First-principles data

formula & symmetry & case & theory & result \\
\hline
Fe$_3$Ni$_4$Ga & I4/mmm & point defect Ga$_{\mathrm{Fe}}$[0] (next to 4 Ga and 8 Ni), cell size N$_{atoms}$ = 32 & DFT-PBEsol & density of states N(E) averaged over approximately E$_F$ ± 0.4 eV 0.812 states/eV per atom; spin polarization P close to the Fermi level -36.63 %; total magnetic moment per cell 33.8 μB; maximum local spin moment 2.543 μB \\
Hf$_2$NbAl & Cmcm & point defect Nb$_{\mathrm{Hf}}$[0], cell size N$_{atoms}$ = 32 & HISS & density of states N(E) averaged over approximately E$_F$ ± 0.4 eV 0.660 states/eV per atom \\
alpha-molybdenum diboride & - & point defect Cr$_{\mathrm{Mo}}$, 1/8 substitution & DFT-PBEsol & density of states N(E) averaged over approximately E$_F$ ± 0.4 eV 0.518 states/eV per atom; spin polarization P close to the Fermi level 6.73 %; maximum local spin moment 1.367 μB \\
FeCoP$_4$ & P2/m & point defect C$_{\mathrm{P}}$ (next to 2 Co, 1 Fe and 1 P), 1/16 substitution & DFT (r2SCAN) & density of states N(E) averaged over approximately E$_F$ ± 0.4 eV 0.203 states/eV per atom; spin polarization P close to the Fermi level 21.48 %; total magnetic moment per cell 2.779 μB; maximum local spin moment 0.522 μB \\
MnFeZnAl & Pmmm & - & DFT (r2SCAN) & density of states N(E) averaged over approximately E$_F$ ± 0.4 eV 0.522 states/eV per atom; spin polarization P close to the Fermi level -36.65 %; VRH shear modulus G 66.33 GPa; VRH Young's modulus 166.8 GPa; maximum local spin moment 3.334 μB; alloy formation enthalpy from the P4/mmm parent compounds Fe$_2$ZnAl and Mn$_2$ZnAl -12.66 meV per atom \\
rock-salt TaC & Fm-3m & - & rev-vdW-DF2 & density of states N(E) averaged over approximately E$_F$ ± 0.4 eV 0.310 states/eV per atom \\
Y$_2$ScAs$_2$ & P4/mbm & point defect V$_{\mathrm{Y}}$[0], cell size N$_{atoms}$ = 30 & DFT-PBEsol & density of states N(E) averaged over approximately E$_F$ ± 0.4 eV 0.663 states/eV per atom \\
Mg$_3$Au$_4$Sn & Im-3m & point defect Sb$_{\mathrm{Sn}}$, 1/4 substitution & vdW-DF & density of states N(E) averaged over approximately E$_F$ ± 0.4 eV 0.279 states/eV per atom \\
Pd3Ni7 & P-6m2 & - & mBEEF & density of states N(E) averaged over approximately E$_F$ ± 0.4 eV 0.980 states/eV per atom; spin polarization P close to the Fermi level -53.41 %; maximum local spin moment 0.995 μB \\
MgZr$_2$Sn & I4/mmm & - & DFT (r2SCAN) & density of states N(E) averaged over approximately E$_F$ ± 0.4 eV 0.616 states/eV per atom \\
Pt$_7$Cu & Fm-3m & point defect Sc$_{\mathrm{Pt}}$ (next to 12 Pt), 1/28 substitution & r2SCAN+rVV10 & density of states N(E) averaged over approximately E$_F$ ± 0.4 eV 1.001 states/eV per atom \\
MgY$_3$Ir$_2$RhZn$_2$ & Amm2 & point defect Rh$_{\mathrm{Y}}$[0] (site 1 of 2), cell size N$_{atoms}$ = 36 & hybrid DFT (HSE06) & density of states N(E) averaged over approximately E$_F$ ± 0.4 eV 0.356 states/eV per atom \\